Computed values

compound & symmetry & case & functional & remark & result \\
\hline
HfNi$_{3}$Si$_{2}$ & C2/m, no. 12 & (11$\bar{3}$) surface & r²SCAN & on (11−3), S nearest to Hf, H to Ni & dissociation barrier of adsorbed H$_{2}$S (r2SCAN) 0.11 eV; transition-state energy E$_{TS}$ for dissociative adsorption of H$_{2}$S (r²SCAN) -0.87 eV \\
Ni$_{5}$Cu$_{3}$ & R$\bar{3}$m, no. 166 & - & r²SCAN & - & ΔE$_{f}$ 0.05 eV atom⁻¹ \\